DFT results

LDA on r²SCAN+rVV10 geometries predicts that a substrate-free ZrO2 film with a thickness of 6 cation layers, cut parallel to the (100) plane of the polar Pca21 crystal (polar axis c, 1×2 cell, bare, 1 Ta for Zr and 1 N for O per 51 Å² cell, dopants in the second cation layer) (remark: the same calculation in r2SCAN+rVV10 missed its lab check; the doped film is only metastable; the doped film is only metastable with the dopants in the middle) has an energy of segregation from the centre of the film (negative if favourable) of -0.162 eV per Ta. LAK on r²SCAN geometries predicts that hexagonal SiC (4H, P6₃mc) with 3.0×10²¹ Mn atoms/cm³ occupying 6.25% of the Si positions (r2SCAN cell dimensions of the dopant-free crystal, periodic neutral dopants, k site 4-fold coordinated by C, local point group 3m, spin-orbit effects excluded) (remark: not checked against measurements; another form is close in energy, and other methods may prefer it) has a calculated mean height above the valence band edge of the minority-spin impurity band in the forbidden gap of 3.02 eV, a calculated onset of the impurity band in the gap (minority spin, VBM set to zero) of 2.79 eV, a calculated top of the spin-down (minority) in-gap impurity band, referenced to the valence band top of 3.14 eV, a fractional occupancy of the in-gap impurity band in the minority-spin channel of 0.0 %, a Mn contribution to the minority-spin impurity band in the band gap of 80 % and a contribution of the atoms neighboring Mn to the minority-spin in-gap impurity band of 3 %.